Simulation summary

* a-In-Ga-O (cation ratio In:Ga = 3:1), O atom (bonded to 1 In and 2 Ga at 1.82 to 2.29 Å), quenched, defect-free, sample ID 5: LAK on r2SCAN geometries (remark: such values missed their lab check; a learned potential made the glass) ¹⁷O C_Q 4.05 MHz
* amorphous In-Ga-Zn oxide (In:Ga:Zn = 1:4:1), In atom (bonded to 5 O; 3.08 Å from the defect) at interstitial H (charge -1; as H on metal; nearest metals Zn at 1.8 Å, In at 1.9 Å, Ga at 2.9 Å, Zn at 2.9 Å and In at 3.1 Å): LAK on r2SCAN geometries (remark: such values missed their lab check, which had only other elements; a learned potential made the glass; usually not the lowest form at this charge) C_Q(¹¹⁵In) 306 MHz
* F on O's site in amorphous In-Ga-Zn oxide (In:Ga:Zn = 1:3:6), at an O site originally bonded to Ga at 1.82 Å, Ga at 1.83 Å, Zn at 1.98 Å: HISS (remark: a learned potential made the glass; not checked against measurements; one site in one model) Fermi level, counted upwards from the conduction band minimum, at which the ion takes two electrons and parts into a neutral O vacancy and a distant ion (charge +1) -0.32 eV
* amorphous indium gallium zinc oxide with an atomic ratio of In:Ga:Zn = 3:2:1, O atom (neighbours Ga at 1.81 Å (which has 4 O), Zn at 2.06 Å (5 O), In at 2.23 Å (6 O), In at 2.31 Å (6 O); 2.72 Å from the defect) at an O vacancy (charge +2; the missing O was bonded to 1 In, 2 Ga and 1 Zn; nearest metals Zn at 2.4 Å, Ga at 2.5 Å, In at 2.8 Å, Ga at 2.9 Å and Ga at 3.5 Å), 1 eV smearing, energy calibration from the experimental ZnO peak position: r2SCAN with a full core hole (remark: such values missed their lab check; a learned potential made the glass) oxygen K-edge photoabsorption onset (defined by σ reaching 0.25 Mb) 532.22 eV, O K-edge XAS centroid (528–548 eV) 538.39 eV, X-ray absorption peak energy Ep (O K edge, 1st of 3 peaks) 534.1 eV, energy position of oxygen K-edge XANES peak 2 of 3 537.5 eV, oxygen K-edge NEXAFS peak position (3rd peak out of 3) 542.3 eV
* wurtzite CdS (P63mc) with an In-for-Cd substitution level of 2.78%, 5.5×10²⁰ per cm³, ordered neutral dopants, r2SCAN+rVV10 lattice parameters of the pristine host, spin-orbit coupling neglected: r²SCAN (remark: not checked against measurements) Fermi energy above the conduction band edge for jellium doping of the pure host to the same electron density 0.950 eV
* Mn3 cluster adsorbed on clean ZrN(100), unreacted adsorbed state: PBEsol (remark: the same calculation in r2SCAN+rVV10 missed its lab check; its magnetic state differs between methods) relative energy of the upright or heaped isomer with respect to the flat-lying isomer 0.21 eV
* 4-layer GaSe in the AbbA-BaaB-AbbA-BaaB stacking order, registry given bottom first, anions in caps: r2SCAN+rVV10 van der Waals gap between the facing atomic planes of layers 1 and 2 from the bottom 3.321 angstrom, van der Waals gap between the facing atomic planes of layers 2 and 3 from the bottom 3.318 angstrom, van der Waals gap between the facing atomic planes of layers 3 and 4 from the bottom 3.321 angstrom
* the reaction Ir(CH2CHCH2)(CO)3* + O* → Ir(CH2CHCH)(CO)3* + OH* on Ir(100): rev-vdW-DF2 (remark: this method missed its lab check) barrier height from the separately adsorbed reactants 1.31 eV